Calculated properties

Q: What does rev-vdW-DF2//r2SCAN+rVV10 give for the reaction MoO2Cl2 → MoOCl2* + O* at a full inhibitor layer of butylphosphonic acid (bound by BuPO3H2 → PC4H10O3* + ½ H2; 5.4 per nm²), less one molecule per cell, on bare Co(0001) (1.47 nm² cell) (remark: not checked against measurements; from a constrained structure, not a true saddle; the inhibitors move aside, over an unknown barrier; the top may be a constrained point on the way into the layer)?
A: The apparent activation energy relative to the separated reactants is 0.38 eV and the increase in TS energy caused by the inhibitor, relative to the uninhibited surface, each at its best site is 1.85 eV.

Task: estimate the HSE06-D3(BJ)//r2SCAN+rVV10 result for H2 adsorbed on amorphous HfO2 slab (OH density 6.7 nm⁻²) after WCl5 → WCl4(ads) + Cl(ads) (supercell area of 1.19 nm²) (remark: not checked against measurements; one patch of a glass that a learned potential made).
Answer: adsorption energy for molecular (undissociated) adsorption, negative if favourable -0.07 eV

Task: estimate the transition-state theory on r2SCAN+rVV10 result for the reaction [C6H6N]* + SiH3(NSi2H6) → NSi2H6* + [C6H6N]SiH3 at a full inhibitor layer of aniline (bound by aniline → C6H6N* + ½ H2; 5.4 per nm²), less one molecule per cell, on bare Cu(111) (1.48 nm² cell, gas at 10 Pa) (remark: not checked against measurements; a higher saddle may lie on the way; from a constrained structure, not a true saddle; the top may be a constrained point on the way into the layer; with estimated vibrations).
Answer: log10 of the first-order pre-exponential factor for reaction of the adsorbed species in s⁻¹ at 250 °C 12.1 and log10(k/s⁻¹) from the adsorbed state at 250 °C -3.9

Task: estimate the transition-state theory on rev-vdW-DF2//r2SCAN+rVV10 result for the reaction MoO2Cl2 → MoO2Cl* + Cl* at a full inhibitor layer of (dimethylamino)trimethylsilane (bound by SiMe3(NMe2) → SiC3H9* + C2H6N*; 1.1 per nm²) on Ru(0001) with a (2×2) overlayer of 0.25 ML O in hcp hollow sites (supercell area 1.76 nm², p_gas = 10 Pa) (remark: not checked against measurements; an upper limit; its electronic state is in doubt; with estimated vibrations).
Answer: log10(net TOF / s⁻¹) at 250 °C, without competing reactions 4.2, log10(net TOF / s⁻¹) at 400 °C, without competing reactions 3.7 and log10(net TOF / s⁻¹) at 550 °C, without competing reactions 0.8

Task: estimate the rev-vdW-DF2//r2SCAN+rVV10 result for the reaction InMe3 → InMe2* + Me* (InMe3 = trimethylindium) at a full inhibitor layer of butanethiol (bound by BuSH → C4H9S* + ½ H2; 5.6 per nm²), less one molecule per cell, on clean (100) surface of TiN (supercell area of 1.78 nm²) (remark: not checked against measurements; from a constrained structure, not a true saddle; the inhibitors move aside, over an unknown barrier; the reference layer relaxed to a lower form; the top may be a constrained point on the way into the layer).
Answer: apparent activation energy relative to the separated reactants 0.72 eV and increase in TS energy caused by the inhibitor, relative to the uninhibited surface, each at its best site 1.22 eV

Q: What does rev-vdW-DF2//r2SCAN+rVV10 give for the reaction C8H18O3P* → C8H18O2P* + O* at a full inhibitor layer of octylphosphonic acid (bound by OctPO3H2 → PC8H18O3* + ½ H2; 5.4 per nm²) on clean W(110) surface (supercell area of 1.48 nm²) (remark: r2SCAN+rVV10 missed its lab check on layers' densities and losses; an unconfirmed saddle; the saddle covers only part of the step)?
A: The activation energy is 0.88 eV.

Q: What does optB88-vdW//r2SCAN+rVV10 give for the reaction Ru(EtCp)* + H2 → RuH* + EtCpH on β-Si3N4(0001) with 6.0 OH and 6.0 NH per nm², carrying the product of O-H* + Ru(EtCp)(dmpd) → O-Ru(EtCp)* + Hdmpd (supercell area of 1.50 nm²) (remark: not checked against measurements; a structure isn't fully relaxed; the reference surface relaxed to a lower form; the slab has a lower form)?
A: The ΔE, separated reactants → separated products is 3.63 eV and the desorption energy E_des of the gas-phase product is 3.46 eV.

Task: estimate the transition-state theory on r2SCAN+rVV10 result for MoO2Cl2 adsorbed on a full inhibitor layer of bis(dimethylamino)dimethylsilane (bound by SiMe2(NMe2)2 + H* → SiC4H12N* + C2H7N; 2.0 per nm²) on amorphous MoO3 with 4.1 OH per nm² (a model of molybdenum's native oxide) (1.46 nm² cell, gas at 10 Pa) (remark: not checked against measurements; one patch of a glass that a learned potential made; with estimated vibrations).
Answer: log10 θeq of the intact molecule at 400 °C, neglecting reactions -8.5

Q: What does transition-state theory on optB88-vdW//r2SCAN+rVV10 give for bis(ethylcyclopentadienyl)ruthenium adsorbed on a full inhibitor layer of (dimethylamino)trimethylsilane (bound by SiMe3(NMe2) + H* → SiC3H9* + C2H7N; 2.8 per nm²), less one molecule per cell, on hydroxylated wurtzite ZnO(0001) (5.6 bridging OH/nm²) (supercell area 1.44 nm², p_gas = 10 Pa) (remark: not checked against measurements; the polar slab has an unscreened field; with estimated vibrations)?
A: The log10 θeq of the intact molecule at 250 °C, neglecting reactions is -3.5.

Task: estimate the r2SCAN+rVV10 result for the reaction C8H17S* + H2 → OctSH + H* at a full inhibitor layer of 1-octanethiol (bound by OctSH → C8H17S* + ½ H2; 5.9 per nm²) on clean Mo(110) surface (supercell area of 1.54 nm²) (remark: this method missed its lab check on layers' densities and losses).
Answer: ΔE_rxn (separated reactants → adsorbed products) 0.16 eV, ΔE, separated reactants → separated products 2.83 eV and desorption energy E_des of the gas-phase product 2.67 eV

Task: estimate the transition-state theory on rev-vdW-DF2//r2SCAN+rVV10 result for the reaction Ru(acac)2(CO)2 → Ru(acac)2(CO)* + CO (Ru(acac)2(CO)2 = bis(acetylacetonato)dicarbonylruthenium) on a-Al2O3 with an OH site density of 7.2 sites/nm² (supercell area 2.22 nm², p_gas = 10 Pa) (remark: this method missed its lab check on sticking probabilities; a higher saddle may lie on the way; an unconfirmed saddle; an upper limit; one patch of a glass that a learned potential made; the slab has a lower form; with estimated vibrations).
Answer: log10(net TOF / s⁻¹) at 150 °C, without competing reactions -14.4, log10(net TOF / s⁻¹) at 250 °C, without competing reactions -12.3, log10(net TOF / s⁻¹) at 350 °C, without competing reactions -10.8 and log10(net TOF / s⁻¹) at 450 °C, without competing reactions -9.7

Task: estimate the rev-vdW-DF2//r2SCAN+rVV10 result for the reaction Ru(dmbd)(CO)3 → Ru(dmbd)(CO)2* + CO* (Ru(dmbd)(CO)3 = tricarbonyl(2,3-dimethylbutadiene)ruthenium) on clean (110) surface of NiAl (supercell area of 0.92 nm²) (remark: r2SCAN+rVV10 missed its lab check on barriers; a higher saddle may lie on the way; the adsorbed molecule has a nearly broken bond).
Answer: barrier height measured from the adsorbed state 0.01 eV